First-principles data

According to DFT-r2SCAN, an Ir-for-Ga substitution (IrGa) in monoclinic InGaZnO$_{4}$ (P2/m) (ordered cation arrangement, net magnetization 1 μB (q = +3), 0 μB (q = +2)) (remark: one charge would lose its carrier to a band; such values missed their lab check) has an effective phonon energy (charge +3, along the +3/+2 configuration coordinate) of 25 meV, a relaxation energy (charge +2, from the geometry of charge +3) of 0.63 eV, a Huang Rhys factor (charge +2, from the geometry of charge +3) of 16, an effective phonon energy (charge +2, along the +3/+2 configuration coordinate) of 30 meV and an emission width at 0 K (electron capture at charge +3) of 0.42 eV. According to PBEsol ΔSCF on r2SCAN+rVV10 geometries, a Hf atom (in C9H17HfN2O3; bonded to 2 N and C, and to 2 O of the surface) of the adsorbed product of the step O-Hf(C5H5)(NMe2)2* + O3 → O-Hf(NMe2)2(C5H5O3)* (earlier: HfCp(NMe2)3 binds at O-H and loses NMe2 as HNMe2) on low-cristobalite SiO$_{2}$ (101) facet terminated by single silanols at 4.9/nm² (coverage = 0.61/nm2) (remark: its lab check passed, but had no case like this; its calibration, in a metal, may not carry over; the product may have lower forms; less sure for a transition metal in a compound) has a core-level Hf 4f7/2 binding energy (from the vacuum level of the adsorbate-free surface, calibrated to one measured line) of 21.18 eV.